{"formula": "amorphous InGaZnO4 of low density (5.53 g/cm³)", "case": "O atom (bonded to 1 In, 1 Ga and 1 Zn at 1.84 to 2.07 Å), defect-free, quenched sample 4", "xc": "HSE06 on r2SCAN geometries", "remark": "such values missed their lab check; a learned potential made the glass", "quadrupole coupling C_Q of ¹⁷O [MHz]": 5.13}